* Mn8N (manganese nitride) (Fm-3m, No. 225): PBEsol (remark: doubtful) magnetic moment 0.03 μB/atom
* Rb2OsF6 (Fm-3m), (111) surface, 14.9 Å film: LDA magnetic moment 0.22 μB/atom